{"compound": "o-hafnium(IV) oxide", "space_group": "Pca2₁, orthorhombic", "system": "fluorine substitutional on oxygen neighboring an yttrium substitutional on hafnium, charge +1, spin 1/2, on the O site with 3 Hf at a mean 2.10 Å, about C1 symmetry, nucleus: O with 2 Hf at 2.12 to 2.17 Å, 1 Y at 2.36 Å and 1 O at 2.39 Å, with the most spin", "method": "r2SCAN on HSE06 geometries", "remark": "the electron may be partly the host's own", "eQV_zz/h at the ¹⁷O nucleus [MHz]": -9.48, "local spin population from Voronoi analysis [electrons]": 0.579}